DFT results

compound	space group	case	method	remark	result
La₂FeGe₄ (lanthanum iron germanide)	Amm2	V(Ge)[0] (site 4 of 4), 35 atoms/cell	DFT-PBEsol	-	mean density of states in a window of roughly ±0.4 eV centred on EF 0.713 states/eV per atom; near-EF spin polarization -12.28 %; net spin magnetisation per cell 7.577 Bohr magnetons; highest spin moment of any atom 1.667 Bohr magnetons
FePd2Ni5	Pbam	-	DFT-HSE06	doubtful: the cell isn't fully relaxed	mean density of states in a window of roughly ±0.4 eV centred on EF 0.326 states/eV per atom; near-EF spin polarization -44.79 %; highest spin moment of any atom 3.620 Bohr magnetons
CrCoNi₂ intermetallic	P4/mmm	-	DFT-PBEsol	doubtful	mean density of states in a window of roughly ±0.4 eV centred on EF 1.230 states/eV per atom; near-EF spin polarization 61.64 %; Hill-averaged shear modulus GH 131.4 GPa; aggregate Young's modulus Y (VRH) 330.9 GPa; elastic modulus C11 337.8 GPa; elastic modulus C12 156.8 GPa
Ag₂SbTe₂Se	Cm	-	DFT-HSE06	-	mean density of states in a window of roughly ±0.4 eV centred on EF 0.530 states/eV per atom
PdNb₂S₆ (palladium niobium sulfide)	C2/m	Pd(S)[0] (site 2 of 3), 27 atoms/cell	DFT-r2SCAN	-	mean density of states in a window of roughly ±0.4 eV centred on EF 0.148 states/eV per atom
Mo₃Al₂C (molybdenum aluminum carbide)	P4₁32	Sn(Al), 1-in-16 replacement	HISS	doubtful: the cells may differ in a second way, such as a distortion that only some of them made, so their differences needn't come from the stated change	mean density of states in a window of roughly ±0.4 eV centred on EF 0.410 states/eV per atom
FeSi-type PdAl	-	Na(Pd), 1-in-16 replacement	DFT-PBEsol	-	mean density of states in a window of roughly ±0.4 eV centred on EF 0.245 states/eV per atom
YRh₂Sn intermetallic	P4/mmm	Sb(Sn), 1-in-8 replacement	DFT-HSE06	-	mean density of states in a window of roughly ±0.4 eV centred on EF 0.477 states/eV per atom
CrCo₃ intermetallic	P4/mmm	Ir(Co) (next to 8 Co and 4 Cr), 1-in-24 replacement	r2SCAN+rVV10	doubtful	mean density of states in a window of roughly ±0.4 eV centred on EF 0.900 states/eV per atom; near-EF spin polarization -40.13 %; net spin magnetisation per cell 39.66 Bohr magnetons; highest spin moment of any atom 2.523 Bohr magnetons
WTiMo2Se8	Imm2	neutral Mo vacancy, 24-atom cell	rVV10	-	mean density of states in a window of roughly ±0.4 eV centred on EF 0.532 states/eV per atom
Chevrel-phase SrMo₆Se₈	-	W(Mo), 1-in-12 replacement	DFT-HSE06	doubtful: the cells may differ in a second way, such as a distortion that only some of them made, so their differences needn't come from the stated change	mean density of states in a window of roughly ±0.4 eV centred on EF 0.278 states/eV per atom
LaAu₇Zn₅ intermetallic	C2	Pt(Au) (next to 9 Au, 1 La and 4 Zn), 1-in-14 replacement	DFT-PBEsol	-	mean density of states in a window of roughly ±0.4 eV centred on EF 0.344 states/eV per atom